Simulation summary

GaAs (F-43m) with Mg replacing 3.12% of the Ga atoms (6.9×10²⁰ cm⁻³), neutral dopants in a periodic supercell, undoped r2SCAN lattice parameters, without SOC by HSE06 on r²SCAN geometries (remark: not checked against measurements) => shift of the valence band edge on doping (aligned at the host's cores) 0.073 eV, spectral weight kept by the valence band edge 98 %, share of the valence band edge on Mg 0.4 %, shift of the conduction band edge on doping (aligned at the host's cores) 0.069 eV, spectral weight kept by the conduction band edge 93 %, share of the conduction band edge on Mg 0.1 %
gas-phase reaction Al(tBu)Cl2 → AlHCl2 + Me2C=CH2 by CCSD(T)//PBE0-D3(BJ) (remark: not checked against measurements) => reaction enthalpy at 298 K 93.5 kJ/mol
In2O3 (Ia-3) with Sn on 1.56% of the In sites (4.8×10²⁰ cm⁻³), periodic array of neutral dopants, site beside 6 O, at the undoped r2SCAN lattice, site symmetry -3, no spin-orbit coupling by LAK on r²SCAN geometries (remark: the same calculation in HSE06 missed its lab check; another form is close in energy, and other methods may prefer it) => Fermi level above the valence band edge 2.701 eV, rise of the absorption edge 0.792 eV, optical effective mass of the electrons 0.335 m_e, unscreened plasma energy 1.40 eV
α-cristobalite SiO2(101) with 4.9 single silanols per nm², N atom (in C8H18MoN2; bonded to C and Mo; accepting an H bond from O; one of 2 alike) of the adsorbed product of the step O-Mo(NtBu)2(NMe2)* + H → O-Mo(NtBu)2* + HNMe2 (earlier: Mo(NtBu)2(NMe2)2 binds at O-H and loses NMe2 as HNMe2), coverage 0.61 per nm² by r²SCAN+rVV10 (remark: the product may have lower forms) => bond length N-C 1.45 Å, bond length N-Mo 1.78 Å, hydrogen-bond length from H to its acceptor (accepted from O) 1.80 Å, height above the adsorbate-free surface's top heavy atom 1.7 Å
gaseous SiF3Cl, name: chlorotrifluorosilane by ωB97X-D3(BJ) => zero-point energy 0.308 eV, lowest harmonic wavenumber 218 cm-1, highest harmonic wavenumber 1009 cm-1
clean RuAl(110) slab, surface Ru atom (bonded to 6 Al and 4 Ru, and to C of the adsorbate; 0.1 Å above the adsorbate-free surface's top heavy atom; one of 2 alike) beside reacted Cr(CO)6 (split into C5CrO5 (on Al and Ru) and CO (on Al and Ru)), surface coverage 1.00 nm⁻² by r²SCAN on r²SCAN+rVV10 geometries (remark: other products may be lower) => Bader charge of Ru (ground state) -1.51 e, Bader charge of Ru (with the core hole, counting its charge) -1.38 e, range of the initial-state Ru 3d5/2 shifts over the like atoms (highest less lowest) 0.14 eV
gaseous CF3CF=CHF, name: (Z)-1,2,3,3,3-pentafluoropropene by ωB97M-V//ωB97X-D3(BJ) => vertical ionization energy 10.95 eV, adiabatic ionization energy 10.42 eV
Cl dopant at the O site of amorphous In-Ga-O with cation ratio In:Ga = 2:1, O site originally coordinated by two Ga at 1.87 and 1.89 Å and two In at 2.41 and 2.47 Å by HSE06 (relaxed in HSE06) (remark: a learned potential made the glass; not checked against measurements; one site in one model) => transition level below conduction band (+1/-1) -0.64 eV
InP(110) slab with 2.0 HBr per nm² adsorbed on its originally bare surface, cell area 1.47 nm² by r²SCAN+rVV10 (remark: from a provisional projection) => mean H-P ICOHP (added H bonded to 1 P) -6.49 eV, mean H-P bond order ICOBI (added H bonded to 1 P) 0.95
Cu (Fm-3m), W solute atom at the (111) surface, W adatom bound to the {100}-microfaceted (A) step of unreconstructed (557), terrace width 12.4 Å, W spacing 7.6 Å along the step by GGA-PBEsol (remark: converged only to about 0.04 eV) => change in the work function from the clean surface's -0.14 eV
CH3CH(CH3)NCH on the Ni/Si-terminated (111) surface of NiSi by rev-vdW-DF2 => net Bader charge on the adsorbate -1.77 e, work function change on adsorption (one adsorbate per 1.16 nm²) -0.64 eV, highest harmonic wavenumber of the adsorbate 3018 cm-1
first transition state in the aqueous cleavage of the Si-O bond of Si(CH=CH2)(OH)2-OSiH3 (a cluster model of a low-k film or a silane's monolayer) by HF2⁻, 3 further explicit waters, etchant at 1 mol/L, associative path; at this point: Si-F forms by ωB97M-V/SMD//B3LYP-D4 => Si-O Wiberg bond order (bond to the leaving group) 0.64, intrinsic atomic orbital charge on the central Si 1.80 e, intrinsic atomic orbital charge on the leaving O -1.03 e, Si-F Wiberg bond order (forming bond) 0.20
reaction Ni(CH2CHCH2)(Cp)* → Ni(CH2CHCH2)* + (Cp)* on Ni(111) by harmonic transition-state theory on optB88-vdW//rev-vdW-DF2 (remark: the same calculation in rev-vdW-DF2 missed its lab check on barriers; the saddle is mainly another motion than the bond's breaking) => log10 of the forward rate constant in s⁻¹ (200 °C) 8.0, log10 of the forward rate constant in s⁻¹ (300 °C) 8.7, log10 of the forward rate constant in s⁻¹ (400 °C) 9.2, log10 of the backward rate constant in s⁻¹ (300 °C, per site at unit coverages) -4.9, log10 of the reaction probability per collision from the gas (300 °C) -0.1
monoclinic Ga2O3, interstitial Pt atom (Pt_{i}), in the energetically most favorable arrangement on its migration route by GGA-PBEsol (remark: a rival form or path lies close; not checked against measurements) => lowest principal value of the elastic dipole (positive if it expands the crystal) (charge +2, Fermi level at the valence band top) 9.4 eV, middle principal value of the elastic dipole (positive if it expands the crystal) (charge +2, Fermi level at the valence band top) 21.3 eV, highest principal value of the elastic dipole (positive if it expands the crystal) (charge +2, Fermi level at the valence band top) 28.6 eV
gas-phase reaction Sb(OtBu)3 → Sb(OH)(OtBu)2 + Me2C=CH2 by r²SCAN-D4//PBE0-D3(BJ) (remark: not checked against measurements) => reaction enthalpy at 298 K 60.8 kJ/mol
AlRh (Pm-3m), oxygen displaced off-center from the rhodium lattice site by r²SCAN + defect scattering theory (remark: not checked against measurements) => residual resistivity in the dilute limit 18.4 μΩ cm per at.%
(OH + H)/GaN(10-10) (1 OH per top Ga site, 1 H per top N site), etch step *Ga + *OH + HCl(g) → *Ga-Cl + H2O(g) (HCl turning OH into H2O), in-plane cell area of 0.99 nm² by r²SCAN+rVV10 (remark: the saddle covers only a later part of the step) => zero-point correction to the activation barrier (from the start of the path) 0.02 eV, zero-point correction to the transition-state energy (relative to the separated reactants) 0.15 eV
gaseous SbBr, name: antimony monobromide by ωB97X-D3(BJ) => Hirshfeld charge on the Sb atom 0.16 e, Hirshfeld charge on the Br atom -0.16 e, Hirshfeld spin population on the Sb atom 1.82, Hirshfeld spin population on the Br atom 0.18
atomic H adsorbed on Si(111), with one CH3 on each top Si atom, coverage of 0.87 nm⁻² by r²SCAN+rVV10 (remark: the gap nearly closes, so it's sensitive to the cell and method; at best metastable, as a reacted form is lower in r2SCAN+rVV10; a bond of the surface opens) => deformation energy of the surface 1.75 eV, interaction energy of the deformed adsorbate and surface -2.23 eV, nonlocal dispersion term of the adsorption energy -0.03 eV, zero-point energy change on adsorption 0.17 eV, highest harmonic wavenumber of the adsorbate 1614 cm-1
silicon monovacancy near the interface of Si3N4 with the (001) face of silicon, 9.3 Å into Si from interface 2, 4-fold Si-coordinated site by HSE (remark: one site in one model) => net spin moment (charge state +1) 1 μB, shortest distance across the vacancy, Si-Si (charge state +1) 3.53 Å, largest Hirshfeld spin of one atom, on Si (charge state +1) 0.35 μB
cubic AsGa, interstitial Li atom (Li_{i}), charge +1, atom: As with 4 Ga at 2.48 to 2.50 Å and 1 Li at 2.50 Å, 2.5 Å from the defect by PBEsol ΔSCF on r²SCAN geometries (remark: such values missed their lab check; one k-point can split like atoms by about 0.3 eV) => core-level As 3d binding-energy shift (relative to the perfect crystal) 0.32 eV
MoO2Cl2 adsorbed on Si-terminated tetragonal MoSi2(112) by detailed balance with unit sticking on rev-vdW-DF2 (remark: this method missed its lab check on binding energies; some starts fell apart, so it may be short-lived) => log10 of the desorption rate constant in s⁻¹ (200 °C) -12.6, log10 of the desorption rate constant in s⁻¹ (300 °C) -7.3, log10 of the desorption rate constant in s⁻¹ (400 °C) -3.5
Al7Ca3Cu2 (R-3m), geometry optimized at the r²SCAN level by GGA-PBEsol => mean Fermi velocity 6.79 ×10⁵ m/s
amorphous indium gallium oxide with an atomic In:Ga ratio of 1:2, O atom (bonded to 1 In and 2 Ga; 3.22 Å from the defect) at interstitial H (charge +1; as a hydroxyl; nearest metals Ga at 2.4 Å, Ga at 2.5 Å, In at 2.6 Å, In at 2.9 Å and In at 3.1 Å) by r²SCAN (remark: not checked against measurements; a learned potential made the glass; without the cell's charged background, about 0.2 eV higher per unit of positive charge; with the core hole its sign may differ) => initial-state O 1s binding-energy shift (relative to its element's mean in the defect-free film) -0.18 eV, initial-state O 1s binding-energy shift (relative to the same atom without the defect) -0.17 eV
amorphous phase of In-Ga-Zn-O with 4:2:3 cation stoichiometry, Ga atom (bonded to 4 O; 3.63 Å from the defect) at an O vacancy holding one H (charge -1; as H on metal; the missing O was bonded to 2 In and 2 Zn; nearest metals In at 2.1 Å, Zn at 2.2 Å, Zn at 2.3 Å, In at 2.4 Å and In at 2.8 Å) by r²SCAN (remark: not checked against measurements; a learned potential made the glass; it may ionize in a larger cell; metals trap two of the electrons, and in HSE06 such forms are almost never as stable as charge +1; without the cell's charged background, about 0.2 eV higher per unit of positive charge; with the core hole its sign may differ) => initial-state Ga 1s binding-energy shift (relative to its element's mean in the defect-free film) -0.28 eV, initial-state Ga 1s binding-energy shift (relative to the same atom without the defect) 0.07 eV
superlattice of alternating (110) layers of perovskite SrTiO3 and CaHfO3, 1 and 1 cation planes in turn, stress-free, space group Ccc2, pseudocubic axes a ≤ b by r²SCAN+rVV10 (remark: not checked against measurements; omits the quantum motion that keeps real SrTiO3 non-polar) => mean polar displacement of Ti along a 0.000 Å, mean polar displacement of Ti along b 0.000 Å, mean polar displacement of Ti along c 0.217 Å
gaseous RhMeF2⁺, quartet, cation of: difluoro(methyl)rhodium by ωB97X-D3(BJ) => Rh-C distance 2.066 Å, Rh-F distance (center to ligand) 1.795 Å, smallest C-Rh-F angle 93 degrees, largest C-Rh-F angle 95 degrees, F-Rh-F angle 172 degrees
CW2 (P-31m), Ni_{i} migration by r²SCAN (remark: not checked against measurements) => migration barrier (within the (001) plane) 2.21 eV, migration barrier (in all three dimensions) 2.41 eV, solution energy at the highest saddle (against bulk Ni) 4.58 eV
amorphous phase of In-Ga-Zn-O with 2:1:3 cation stoichiometry, O atom (neighbours Zn at 1.92 Å (which has 4 O), Zn at 1.93 Å (4 O), Zn at 1.94 Å (3 O), Zn at 2.11 Å (5 O); 5.51 Å from the defect) at an O vacancy (charge +1; the missing O was bonded to 3 In and 1 Zn; nearest metals In at 2.3 Å, In at 2.4 Å, Zn at 2.5 Å, In at 2.8 Å and Ga at 3.0 Å) by r²SCAN (remark: not checked against measurements; a learned potential made the glass; this form is never the stable one in HSE06) => isotropic ¹⁷O hyperfine coupling -35.1 MHz, principal ¹⁷O hyperfine value (smallest in size) -24.6 MHz, principal ¹⁷O hyperfine value (middle in size) -24.7 MHz, principal ¹⁷O hyperfine value (largest in size) -56.0 MHz
AlNi (Pm-3m), Cu dopant on an Al site (CuAl) by optB86b-vdW on r²SCAN geometries (remark: not checked against measurements) => solution energy (against bulk Cu and bulk Al) 1.12 eV
CH3CHCH2 on the Al/Co-terminated (110) surface of CoAl by detailed balance with unit sticking on rev-vdW-DF2 (remark: this method missed its lab check on binding energies) => log10 of the desorption rate constant in s⁻¹ (200 °C) 3.3, log10 of the desorption rate constant in s⁻¹ (300 °C) 5.8, log10 of the desorption rate constant in s⁻¹ (400 °C) 7.6
sinoite (N2OSi2), B–H complex (B_{Si}–H_{i}), charge +1, spin 1/2, about C1 symmetry, nucleus: O with 1 B at 1.43 Å and 1 Si at 1.64 Å, 2.45 Å from the atom with the most spin by HSE => principal ¹⁷O hyperfine value (smallest in size) -10.6 MHz, principal ¹⁷O hyperfine value (middle in size) -10.8 MHz, principal ¹⁷O hyperfine value (largest in size) -32.0 MHz, core-polarization part of the isotropic ¹⁷O hyperfine coupling 5.51 MHz